Computed values

When Hf2O9Pb3Ti [P4/mmm, no. 123] (at 4 GPa) is calculated with MACE-MPA-0 (machine-learned potential), the volume is 14 Å3/atom.
When ordered Hf0.5Ti0.5O2 [I-4m2, no. 119] (+0.8% biaxial strain in the (001) plane) is calculated with GW (G0W0@PBE), the calculated Eg (direct) is 4.314 eV.
We ran PET-OMat-S (machine-learned potential) on PbSc2SnO6 [P4/mmm] and found that its min. optical phonon freq. at Γ (imag. as negative) is -188.3 cm-1.
When W3MoO12 [P4mm] (+1.5% biaxial strain in the (001) plane) is calculated with HSE06@PBE, the calculated Eg (direct) is 1.784 eV.
We ran PBE on CN4Si2 [Aea2, no. 41] (+1.2% biaxial strain in the (001) plane) (remark: doubtful) and found that its harmonic average of the effective mass of holes over crystal directions is 1.944 m_e.
We ran r²SCAN on CN2Ta6 [C2/m, no. 12] and found that its shortest bond length from Ta to its first coordination sphere is 2.178 Å and its d_max from Ta to its first coordination shell is 2.187 Å.
We ran HSE06@PBE on In3Ru [P42/mnm, no. 136] and found that its calculated VBM–CBM gap is 0.6 eV.
We ran PBEsol on SnSi7C8 [Cm] (+0.5% biaxial strain in the (001) plane) and found that its harmonic average of the effective mass of holes over crystal directions is 0.651 m_e, its total energy per atom referenced to zero strain is 0.837 meV atom⁻¹ and its average in-plane stress (tensile positive) is 2.525 GPa.
We ran revTPSS on CrN2Ta [P4/mmm, no. 123] and found that its net magnetization is 0.6 μ_B/atom.
When ordered Cd0.5Zn0.5SnO3 [R3, no. 146] (+2.25% uniaxial strain along [0001]) is calculated with MACE-MPA-0 (machine-learned potential), the volume is 13 Å3/atom.
We ran LDA on C2SiV [P3m1, no. 156] and found that its calculated VBM–CBM gap is 0.0 eV.
When SnGe3Se4 [Pm] (-3% biaxial strain in the (001) plane) is calculated with LDA, the volume is 22 Å3/atom.